amorphous InGaZnO4 generated with a cooling rate of 3 K/ps, O atom (bonded to 1 In, 1 Ga and 1 Zn; 3.27 Å from the defect) at an O vacancy holding one H (charge +1; as H on metal; the missing O was bonded to 1 In, 1 Ga and 1 Zn; nearest metals Zn at 1.8 Å, In at 2.0 Å, Ga at 2.5 Å, Ga at 3.3 Å and In at 3.7 Å) | DFT-r2SCAN (remark: not checked against measurements; a learned potential made the glass; without the cell's charged background, about 0.2 eV higher per unit of positive charge; with the core hole its sign may differ) | initial-state O 1s binding-energy shift (relative to its element's mean in the defect-free film) 0.52 eV | initial-state O 1s binding-energy shift (relative to the same atom without the defect) -0.01 eV